clean (110) surface of tungsten in comparison with amorphous SiO2 bearing 4.1 OH per square nanometer, initial uptake of HfCl4 after the inhibitor 1,3-diisopropylimidazol-2-ylidene (100 Pa; a full layer wherever it stays), precursor at 10 Pa by transition-state theory on rev-vdW-DF2//r2SCAN+rVV10 (no better than guessing on published processes) (remark: this method missed its lab check on sticking probabilities; first steps on ideal surfaces, not a film's selectivity; one patch of a glass that a learned potential made; the slab has a lower form; this approach missed its lab check on selectivity; uptake on SiO2 may be too high; uptake on W(110) may be too high) => log10 of the uptake rate on W(110) over that on SiO2 (150 °C) 0.0, log10 of the uptake rate on W(110) over that on SiO2 (250 °C) 0.0, log10 of the uptake rate on W(110) over that on SiO2 (350 °C) 0.5